{"formula": "ordered Ge0.5Si0.5C", "sg": "R3m, No. 160", "case": "(11-20) in-plane biaxial strain of -3.6%", "xc": "DFT (PBEsol)", "GH [GPa]": 152.4, "Young's modulus E in the Hill approximation [GPa]": 375.6, "strain energy per atom [meV/atom]": 47.81, "average in-plane stress (tensile positive) [GPa]": -19.29, "VRH Poisson's ratio": 0.232, "longitudinal wave speed cL in a polycrystal [km/s]": 9.571}
{"formula": "ilmenite sodium antimonate", "xc": "PET-OMAD-S (machine-learned potential)", "GH [GPa]": 35.31, "Young's modulus E in the Hill approximation [GPa]": 91.53, "stiffness matrix element C11 [GPa]": 196.9, "stiffness matrix element C12 [GPa]": 89.46, "stiffness matrix element C13 [GPa]": 25.53, "stiffness matrix element C33 [GPa]": 85.32}